Relaxed structures from a DFT study of the aqueous cleavage of the Cd-S bond of Cd(OH)(H2O)2-SH (a cluster model of CdS) by HF; 3 further explicit waters

They can include metastable forms and fragments. Learned potentials proposed many of the starting structures.

The reactants' complex (1 Cd, 1 F, 13 H, 6 O and 1 S atoms, singlet), relaxed in B3LYP-D4 in a continuum of water:
22
pbc="F F F"
O 0.4 2.164 0.528
Cd -0.463 1.312 -1.436
O -2.252 0.572 -0.223
O 0.761 -0.588 -1.556
S -0.711 2.751 -3.392
F -1.5 -1.219 1.404
O -0.76 -2.616 -0.648
O 2.649 -0.473 0.385
O 0.605 0.026 2.131
H 1.29 2.529 0.398
H -2.946 0.192 -0.784
H -1.991 -0.153 0.434
H 1.505 -0.554 -0.898
H 0.212 -1.371 -1.273
H -1.526 3.624 -2.764
H 0.504 1.426 1.192
H -0.238 -3.383 -0.369
H -1.047 -2.165 0.195
H 3.09 -1.321 0.539
H 2.004 -0.373 1.126
H -0.227 -0.499 1.916
H 0.641 0.118 3.095

The products' complex (1 Cd, 1 F, 13 H, 6 O and 1 S atoms, singlet), relaxed in B3LYP-D4 in a continuum of water:
22
pbc="F F F"
O -1.358 2.111 0.717
Cd -0.285 0.103 0.303
O -2.319 -0.952 0.32
O 0.41 0.899 -1.739
S 0.748 3.584 2.467
F 0.762 -1.824 -0.029
O 2.018 -1.189 -2.244
O 0.919 0.499 2.2
O -1.344 -3.317 -0.476
H -0.727 2.699 1.241
H -2.941 -0.556 -0.311
H -2.151 -1.883 0.003
H 0.896 1.735 -1.656
H 1.062 0.229 -2.083
H 1.597 3.836 1.449
H -1.551 2.595 -0.102
H 1.74 -1.761 -2.975
H 1.602 -1.577 -1.43
H 0.969 1.497 2.353
H 1.838 0.194 2.124
H -1.42 -4.034 0.172
H -0.464 -2.889 -0.302

An intermediate (1 Cd, 1 F, 13 H, 6 O and 1 S atoms, singlet), relaxed in B3LYP-D4 in a continuum of water:
22
pbc="F F F"
O -0.011 2.405 0.924
Cd -2.001 -0.561 0.123
O -0.607 -0.081 1.893
O -0.384 -1.891 -0.889
S -4.293 -1.355 0.341
F -1.406 1.257 -1
O 1.532 -1.55 1.045
O 0.586 0.25 -2.322
O 2.636 0.387 -0.492
H -0.494 3.152 1.308
H -0.324 0.854 1.723
H 0.205 -0.626 1.744
H 0.328 -1.975 -0.21
H 0.013 -1.307 -1.577
H -4.4 -0.978 1.632
H -0.551 2.115 0.144
H 2.053 -0.866 0.545
H 2.174 -2.115 1.5
H -0.186 0.743 -1.929
H 0.627 0.491 -3.259
H 2.555 1.242 -0.042
H 1.947 0.409 -1.201

The products' complex (1 Cd, 1 F, 13 H, 6 O and 1 S atoms, singlet), relaxed in B3LYP-D4 in a continuum of water:
22
pbc="F F F"
O -1.466 1.592 0.545
Cd -0.345 -0.432 0.246
O -2.296 -1.131 -0.919
O 0.512 0.508 -1.755
S 0.892 3.473 1.345
F 0.647 -2.348 -0.12
O 1.955 -1.725 -2.256
O 1.442 0.409 1.515
O -1.409 -1.278 2.196
H -2.096 1.545 1.281
H -2.41 -0.631 -1.744
H -2.227 -2.059 -1.198
H 1.081 1.267 -1.553
H 1.117 -0.203 -2.092
H 1.3 3.587 0.064
H -0.78 2.276 0.824
H 1.648 -2.256 -3.006
H 1.478 -2.089 -1.455
H 1.375 1.414 1.487
H 2.295 0.195 1.105
H -1.96 -0.597 2.617
H -0.754 -1.519 2.872

The reactants' complex (1 Cd, 1 F, 13 H, 6 O and 1 S atoms, singlet), relaxed in B3LYP-D4 in a continuum of water:
22
pbc="F F F"
O 0.994 2.232 1.376
Cd 0.292 0.785 -0.5
O -0.855 -0.177 1.327
O 2.051 -0.721 0.178
S 1.457 1.985 -2.351
F 0.669 -2.19 1.774
O -0.29 -3.347 -0.331
O -0.768 -1.042 -1.662
O -1.866 1.97 -0.554
H 0.264 2.368 2.003
H -1.717 -0.507 1.033
H -0.328 -0.993 1.582
H 2.737 -0.235 0.659
H 1.622 -1.329 0.85
H 0.508 2.932 -2.492
H 1.219 3.122 1.061
H 0.064 -2.98 0.529
H -1.101 -3.822 -0.097
H -0.385 -1.137 -2.547
H -0.607 -1.914 -1.207
H -1.79 2.839 -0.979
H -2.17 2.161 0.348

A reactant or product on its own (1 Cd, 1 F, 5 H and 3 O atoms, singlet), relaxed in B3LYP-D4 in a continuum of water:
10
pbc="F F F"
O 0.949 -2.176 -0.395
Cd -0.462 -0.671 -0.044
O 0.565 0.727 1.563
O -0.215 0.957 -1.742
F -2.466 -0.227 0.357
H 0.472 -2.994 -0.603
H 1.07 0.222 2.221
H -0.086 1.231 2.079
H -0.544 1.828 -1.465
H 0.718 1.102 -1.973
